DFT results

## Al3 N4 Y1 (Cm, monoclinic), Ce_{Al} defect, ordered alloy, Wyckoff position 2a, coordinated by 4 N at an average distance of 1.96 Å
DD-RSH-CAM results
distance from the Ce atom to its nearest neighbour, N (charge +1): 2.16 Å
displacement of the Ce atom from the lattice site (charge +1): 0.07 Å
distance from the Ce atom to its nearest neighbour, N (charge 0): 2.30 Å
displacement of the Ce atom from the lattice site (charge 0): 0.06 Å
distance from the Ce atom to its nearest neighbour, N (charge -3): 2.30 Å
displacement of the Ce atom from the lattice site (charge -3): 0.17 Å